With HSE06, we obtain for orthorhombic Ag1 S1 Sb1 (Pmn2₁) an energy of formation of -0.02 eV/atom. Calculations on Cs2KBr3 (P-3m1) with MS0 yield a hole mass (harmonic mean over directions) of 1.881 m_e. With r2SCAN, we obtain for rhombohedral Sm₆IrO₁₂ (samarium iridium oxide) (R-3) (in the unit cell of La₆IrO₁₂) (remark: doubtful) a largest spin moment on one atom of 4.952 μB. Calculations on orthorhombic C6 Ge1 Si5 (Pmm2) with PBEsol yield an energy of formation of -0.16 eV/atom. With r2SCAN, we obtain for triclinic Cu1 Ga1 Hg2 S3 Te1 (P1) an energy of formation of -0.40 eV/atom. Calculations on trigonal Pt2 S8 Se2 Sn3 (P3m1) ([11-20] axis strained uniaxially by -0.5%) with r²SCAN+D3(BJ) yield an energy relative to the unstrained cell of 0.228 meV/atom and a uniaxial stress, positive in tension of -0.666 GPa. Calculations on orthorhombic Al4 As2 In1 P3 (Imm2) (-3.6% isotropic strain within the (001) plane) with SevenNet-l3i5 (machine-learned potential) (remark: without LO-TO splitting) yield a top optical phonon of 440 cm-1. Calculations on cubic NiZnTe (nickel zinc telluride) (F-43m) with PBEsol yield an elastic Debye temperature of 267.1 K.